Calculations on BaYZn$_4$ (#191) with r2SCAN yield a calculated density of 5.65 g/cm³.

With r²SCAN+U, we obtain for MnCrSbF$_6$ (#15) a maximum local spin magnetic moment μ$_{spin}$ within a sphere of 4.22 μB.

Calculations on titanium(III) oxychloride (#59) with r²SCAN+U+rVV10 yield a maximum local spin magnetic moment μ$_{spin}$ within a sphere of 0.68 μB.

With r²SCAN+rVV10 shifted to the HSE06 gap, we obtain for Ba$_2$ScAlTe$_5$ (#36) a computed onset–gap separation (E$_{onset}$ − E$_{gap}$) of 0.40 eV, a direct absorption edge (α = 10 μm⁻¹) of 2.76 eV, an α at 589 nm (direct transitions only) of 1.4 per μm and a theoretical maximum power conversion efficiency of a 0.5 μm thick solar cell from direct absorption of 17.2 %.

Calculations on Ba$_3$GaGe$_3$ (#44) with r2SCAN yield an imaginary part of the interband dielectric function at 0.5 eV of 22, an imaginary part of the interband dielectric function at 0.75 eV of 18, an imaginary part of the interband dielectric function at 1 eV of 13, an imaginary part of the interband dielectric function at 1.25 eV of 10, an imaginary part of the interband dielectric function at 1.5 eV of 9.4 and an imaginary part of the interband dielectric function at 2 eV of 11.

Calculations on C$_5$H$_{10}$ErNO$_8$ (#4) with r²SCAN+rVV10 (remark: 4f levels left out) yield an energy above the hull (EAH) of 120 meV/atom and a calculated density of 2.87 g/cm³.

With r2SCAN, we obtain for Ta2RhCu (P4mm) a bare plasma frequency ω$_{pl}$ of 3.76 eV, a v$_F$,rms of 3.79 ×10⁵ m/s, a ρλ of 14.0 ×10⁻¹⁶ Ω m², a minimum plasma energy ħω_p of 2.49 eV, a max. plasma freq. of 4.25 eV and a product of resistivity and electron mean free path along the most favourable axis of 10.9 ×10⁻¹⁶ Ω m².

Calculations on CsK$_2$LaCl$_6$ (#146) with r²SCAN+rVV10 yield a mean energy of the filled lanthanum 4f states measured from the valence band edge of -0.42 eV, a Cl 3p electron count per atom (filled states) of 5.6 and a mean energy of the filled chlorine 3p states measured from the valence band edge of -0.65 eV.